Calculations on the band of the rock of CH3 bonded to Si (the highest in wavenumber of 3 such; 3 modes per cell) at the reacting site after the step O-H* + SiMe3(NMe2) → O-SiMe3* + HNMe2 on hydroxylated monoclinic HfO2(001), with 7.6 bridging OH per nm² (1.1 nm² cell) with r2SCAN+rVV10 (remark: not checked against measurements; the product may have lower forms) yield an out-of-plane IR intensity per cell of 9.8 km/mol.

With transition-state theory on HSE06-D3(BJ)//r2SCAN+rVV10, we obtain for the reaction O-H* + Hf(MeCp)2Me(OMe) → O-Hf(MeCp)2Me* + MeOH (Hf(MeCp)2Me(OMe) = methoxo(methyl)bis(methylcyclopentadienyl)hafnium) on amorphous SiO2 film surface with an areal OH density of 4.1/nm² (1.45 nm² supercell, gas pressure 10 Pa) (remark: r2SCAN+rVV10 missed its lab check on sticking probabilities; one patch of a glass that a learned potential made; the reference surface relaxed to a lower form; the slab has a lower form) a decadic logarithm of the rate coefficient in s⁻¹ for reaction out of the adsorbed state at 250 °C of 3.5.

With r2SCAN meta-GGA, we obtain for an H atom (neighbours Ga at 1.61 Å (which has 4 O), Zn at 1.71 Å (4 O); nearest O at 2.35 and 2.68 Å) at interstitial H (charge -1; as H on metal; nearest metals Ga at 1.6 Å, Zn at 1.7 Å, Ga at 3.1 Å, Ga at 3.1 Å and Ga at 3.1 Å) in low-density a-InGaZnO4 model with ρ = 5.53 g·cm⁻³ (remark: such values missed their lab check, which had only other elements; a learned potential made the glass; usually not the lowest form at this charge) a ²H quadrupole coupling constant C_Q of 0.084 MHz and an EFG tensor asymmetry of 0.27.